- 3C-SiC, Sn replacing Si, electrically neutral: HSE06 (partly with r2SCAN force constants) + T-matrix and Boltzmann transport (remark: the same calculation in r2SCAN missed its lab check; may not be converged in the phonon mesh; from a small supercell, whose images affect the defect strongly) threshold defect concentration (lowering the lattice thermal conductivity at 300 K by 10%) 1.6e+18 cm⁻³, threshold defect concentration (lowering the lattice thermal conductivity at 300 K by 50%) 5.2e+19 cm⁻³